Computed values

Within r²SCAN+rVV10 with HSE06 band edges, P63/mmc TaS2(0001) on P-3m1 ZrSe2(0001) (remark: this method failed a lab check: a barrier's change between two metals on one substrate) is found to have a Schottky barrier to the conduction band of 0.79 eV and a Schottky barrier to the valence band of 0.05 eV.

Within r²SCAN+rVV10, Sb2Se3(100) on top of Rb2PtCl6(110) is found to have an ideal work of separation (W_sep) of 0.14 J/m^2, a minimum atom–atom distance between film and substrate of 3.10 Å and an interfacial dipole energy of -0.20 eV.

Ti2AlN(0001) on top of SrNb4O6(001) was studied in r²SCAN+rVV10, where its ideal work of separation (W_sep) equals 2.31 J/m^2, its minimum atom–atom distance between film and substrate equals 2.08 Å and its contact potential difference Φ(Ti2AlN) − Φ(SrNb4O6) equals 1.93 eV.

an amorphous Dy0.9Al0.1O1.09N0.27 gate dielectric on Si was studied in r²SCAN with hybrid band edges (remark: a learned potential made the glass; this method failed its lab check; 4f levels left out), where its electron injection barrier equals 1.395 eV and its hole injection barrier equals 1.377 eV.

Within r²SCAN+rVV10 with HSE06 band edges, V2O5(001) with a hexagonal CdSe(10-10) overlayer is found to have a valence band offset ΔEv (positive if lower in V2O5) of 2.22 eV and a conduction band offset ΔEc (positive if lower in V2O5) of 0.84 eV.

Within r²SCAN+rVV10, Na(110) on a MoSi-terminated Mo3Si(001) (A15 type) substrate is found to have a separation work of 1.61 J/m^2, an effective work of adhesion min(W_sep, 2γ_metal) of 0.53 J/m^2, an equilibrium wetting angle θeq of 0 deg and a vertical distance across the interface of 2.51 Å.

Within r²SCAN with HSE06 band edges, crystalline Hf3VN4 on amorphous ZrO2 (remark: a learned potential made the glass; doubtful) is found to have a Schottky barrier to the valence band of 4.341 eV.

the crystalline TiYN2/amorphous HfO2 interface, with 7 interfacial O atoms per nm² was studied in r2SCAN (remark: a learned potential made the glass), where its work function of the metal surface exposed by separating the interface equals 3.610 eV.